Calculated properties

Compound & Space group & System & Method & Remark & Electron band mass [mₑ] \\
\hline
Ca$_{3}$Mg$_{2}$Cu$_{2}$P$_{4}$ & P-3m1, #164 & - & LDA+SOC & doubtful: the gap is so narrow that the bands may be inverted & 0.56 \\
SnGeSi2O8 & Pm & - & LAK & - & 0.36 \\
half-Heusler TiPtGe & F-43m, #216 & -0.75% uniaxial strain along [110] & TASK & doubtful & 0.58 \\
Sc$_{2}$InGaO$_{6}$ & R3, #146 & - & AM05 & - & 0.43 \\